[r²SCAN] rhombohedral CaSr2 [R-3m, No. 166]: heat of formation = 0.0 eV atom⁻¹
[r²SCAN] orthorhombic InO3Sc [Pna21, No. 33]: heat of formation = -2.8 eV atom⁻¹